Calculated properties

Calculations on Al-site La (La_Al) in cubic AlP (charge state 0, 1×10²⁰ defects per cm³) with HSE06 (partly with r2SCAN force constants) + T-matrix and Boltzmann transport (remark: the same calculation in r2SCAN missed its lab check; from a small supercell, whose images affect the defect strongly) yield a phonon thermal conductivity at 300 K with mean free paths limited to 20 nm by boundary scattering of 10.8 W/mK, a phonon thermal conductivity at 300 K with mean free paths limited to 100 nm by boundary scattering of 20.8 W/mK and a phonon thermal conductivity at 300 K with mean free paths limited to 1000 nm by boundary scattering of 29.8 W/mK.
Calculations on La-doped polar orthorhombic ZrO₂ (Pca2₁) with La on 6.25% of cation sites and charge-compensating vacancies on 1.56% of O sites ((001) thin film, +1% epitaxial strain, one Zr₃₀La₂O₆₃ SQS supercell, lowest unconstrained path found for ferroelectric switching of 32 f.u.) with HSE06 on r2SCAN+rVV10 geometries yield a calculated band-gap energy (at the transition state) of 4.99 eV.
Calculations on ferroelectric t-BaTiO₃(001) (P4mm) between (001)-oriented silver plates with no voltage across them (TiO₂-terminated, 17 cation planes, fcc-Ag electrodes strained to the film, abrupt single domain) with PBEsol in Quantum ESPRESSO on r2SCAN+rVV10 geometries (remark: the same calculation in HSE06 missed its lab check; sensitive to the k-mesh; sensitive to spin; carriers spilled into the film in r2SCAN+rVV10, so barriers and fields reflect a pinned band edge, not the interface) yield an electron injection barrier at the electrode from which the polarization points away of -0.21 eV, an EC − EF at the interface that the polarisation points towards of -0.29 eV, a Schottky barrier for holes ΦBp (P away from the contact) of 2.01 eV and a φBp at the interface where P points from the film into the electrode of 2.09 eV.
Calculations on the bound O–vacancy pair, with the vacancy on the Ni site, in NiSi (nickel silicide) (Pnma) (vacancy creation plus O insertion beside 3 Si, H₂O dissociating to supply O and give off H₂, removed Ni at the pure element's chemical potential) with DFT (r2SCAN) (remark: not checked against measurements) yield an energy of solution ΔE_sol (ZPE not included) of 2.41 eV and a ZPE-corrected solution energy of 2.19 eV.
Calculations on the reaction N-H* + GaMe3 → N-GaMe2* + CH4 (first ligand exchange) on NH-terminated TiN(111) with NH at every N site of the next layer (0.93 nm² supercell) with r2SCAN+rVV10 yield a d(Ga-N) of the new bond, product of 2.19 angstrom.
With DD-r2SCAN, we obtain for a complex of C-site B and a Si-site vacancy (B_C–V_Si) in 4H-CSi (P6₃mc) (hexagonal C site plus cubic (k) Si site, M(q = -2) = 1 μ_B, M(q = -3) = 0 μ_B) (remark: the same atoms are lower as another defect) a mass-weighted lattice relaxation ΔQ between the -2 and -3 charge states of 0.73 amu^½ Å and a ΔR_max between charge states -2 and -3 of 0.07 angstrom.
With r2SCAN+rVV10, we obtain for a C atom (bonded to 2 H, C and Si) of intact adsorbed Si(nPr)Cl3 on clean W(110) (coverage = 0.88/nm2) (remark: at best metastable, as a reacted form is lower) a r(C-H) of 1.10 angstrom, a C-C bond distance of 1.53 angstrom, a r(C-Si) of 1.84 angstrom and a height relative to the topmost heavy atom of the surface before adsorption of 3.6 angstrom.
Calculations on gaseous [ZnBr2]2 (name: zinc dibromide dimer) with G0W0@ωB97X-D3(BJ)//ωB97X-D3(BJ) yield a binding energy of occupied level 1, counted from the highest, with levels of like energy grouped of 10.6 eV.
Calculations on wurtzite GaN co-doped with Mg (16.7% of cation sites) and Sn (16.7% of cation sites) (cell relaxed to zero stress, single Ga₃₂Mg₈Sn₈N₄₈ SQS, all units switched together via the layered hexagonal phase) with r2SCAN+rVV10 yield a mean anion travel with respect to the cation sublattice of 1.280 angstrom and an effective charge per anion over the polarisation reversal path of -2.98 e.
Calculations on Ti substituting for Al at the coincidence interface of Al3Sc(111) with Ti(0001) (1 solute per 0.87 nm², 1:4 surface unit cell match, twist angle 0°, Ti strain -1.6% and -1.6%) with DFT (PBEsol) (remark: the same calculation in r2SCAN missed its lab check; an idealized interface, with no sites tried inside the Ti; the conductor would break within itself first) yield a free-surface minus interface segregation energy per solute atom (Rice-Wang, negative = embrittling), with the solute on the Al₃Sc fracture surface of 0.05 eV.
With DFT (r2SCAN), we obtain for an O atom (bonded to 2 Ga and 1 Zn; 3.64 Å from the defect) at interstitial H (charge -1; as H on metal; nearest metals Zn at 1.6 Å, In at 1.9 Å, Zn at 2.4 Å, Zn at 2.5 Å and Ga at 2.9 Å) in amorphous In-Ga-Zn-O (In:Ga:Zn = 2:1:3) (remark: not checked against measurements; a learned potential made the glass; usually not the lowest form at this charge; without the cell's charged background, about 0.2 eV higher per unit of positive charge; with the core hole its sign may differ) an O 1s XPS binding energy shift (initial-state approximation) referenced to the mean of all O sites in the defect-free film of 0.29 eV and an initial-state ΔBE(O 1s) vs. the same atom without the defect of -0.05 eV.
With DFT (PBEsol), we obtain for the band of the bend of IrH bonded to 9 Ir (the higher in wavenumber of 2 such; one mode per cell) at the reacting site after the step Pt(MeCp)Me3 → C9H15Pt* + H* (Pt(MeCp)Me3 dissociates at a C-H bond of the ring's methyl) on (2×2)-O/Ir(111), 0.25 ML in fcc hollow sites (1.0 nm² surface cell) (remark: not checked against measurements; the product may have lower forms) an IR band intensity per simulation cell (electric field along the surface normal) of 0.1 km/mol.